{"compound": "perovskite SrTiO3 with 5 Ca for Sr in 8 formula units", "system": "one quasi-random cell, stress-free", "method": "r2SCAN+rVV10", "remark": "not checked against measurements; the perovskite cell's tilts and polarity may come from its cation order", "energy relative to 0.375 perovskite SrTiO3 + 0.625 perovskite CaTiO3 [meV per formula unit]": 68.2}